DFT results

When a vacuum-separated HfO2 (001) slab containing 4 cation layers and constructed from the monoclinic structure (space group P21/c) (pristine surface) is calculated with r2SCAN on r2SCAN+rVV10 geometries (remark: not checked against measurements), the specific surface energy (mean of both faces) is 1.74 J/m2, the E_rel (reference: bulk monoclinic P21/c) is 716.2 meV per cation and the abs(E_vac(top face) − E_vac(bottom face)) is 0.00 eV.